Simulation summary

- Sc₂Al₃BN₆ in #146, biaxial ε∥ = +1%, (0001) plane: GGA-PBEsol lattice parameter along the a axis 5.534 angstrom, c lattice constant 14.49 angstrom, density ρ 3.443 g/cc, average distance from each atom to its closest neighbor 1.808 angstrom, shortest B nearest-neighbour distance 1.595 angstrom, longest B bond length in the first coordination shell 1.743 angstrom
- PtPd7 in Cmmm: r²SCAN lattice parameter along the a axis 5.522 angstrom, unit cell dimension b 11.06 angstrom, c lattice constant 3.930 angstrom, density ρ 13.00 g/cc, average distance from each atom to its closest neighbor 2.756 angstrom, shortest Pd nearest-neighbour distance 2.750 angstrom